We ran DFT-r2SCAN on KTi8Al2Bi2N3 (space group P4/mmm) and found that its incompressibility is 73 GPa.

When Li3CuO3 (space group P42/mnm) is calculated with r2SCAN+rVV10, the incompressibility is 88 GPa.

We ran DFT-r2SCAN on Sc7Ta8N16 (space group R-3m) and found that its incompressibility is 294 GPa.

We ran DFT-r2SCAN on Nb3CuC2S2 (space group P3m1) and found that its incompressibility is 199 GPa.

When Li5IrPd4In6 (space group F-43m) is calculated with r2SCAN+rVV10, the incompressibility is 95 GPa.

When SrSn3Sb4 (space group Pnma) is calculated with r2SCAN+rVV10, the incompressibility is 35 GPa.

We ran DFT-r2SCAN on HfZrAg2 (space group P4mm) and found that its incompressibility is 121 GPa.

We ran DFT-r2SCAN on TiVAl2 (space group I4/mmm) and found that its incompressibility is 115 GPa.

When Co3Ni2CuTe2 (space group P3m1) is calculated with DFT-r2SCAN, the incompressibility is 45 GPa.

We ran r2SCAN+rVV10 on W2TeSe2S (space group P3m1) and found that its incompressibility is 52 GPa.

When BaCo2Al9 (space group P6/mmm) is calculated with DFT-r2SCAN, the incompressibility is 90 GPa.

We ran DFT-r2SCAN on osarsite (OsAsS) (space group P21/c) and found that its incompressibility is 184 GPa.

We ran DFT-r2SCAN on DyRuB2 (space group Pnma) and found that its incompressibility is 196 GPa.

We ran r2SCAN+rVV10 on W2TeSe3 (space group R3m) and found that its incompressibility is 47 GPa.

We ran r2SCAN+U+rVV10 on Co2TiSi4O12 (space group P-1) and found that its incompressibility is 81 GPa.

We ran DFT-r2SCAN on CaTbGe3 (space group P2_1/m) and found that its incompressibility is 60 GPa.

We ran r2SCAN+rVV10 on TlInSb2 (space group I-42d) and found that its incompressibility is 42 GPa.

We ran DFT-r2SCAN on KAcO2 (space group R-3m) and found that its incompressibility is 62 GPa.

When WPt3 (space group C2/m) is calculated with DFT-r2SCAN, the incompressibility is 300 GPa.

We ran DFT-r2SCAN on Ni7Ir3 (space group C2/m) and found that its incompressibility is 247 GPa.

When WCoB (space group Pnma) is calculated with r2SCAN+rVV10, the incompressibility is 363 GPa.

We ran DFT-r2SCAN on MgCu2Si2 (space group I4/mmm) and found that its incompressibility is 109 GPa.

When LaHf6N9 (space group P-31m) is calculated with DFT-PBEsol, the incompressibility is 159 GPa.

We ran DFT-r2SCAN on GdTiTaO6 (space group P21/c) and found that its incompressibility is 190 GPa.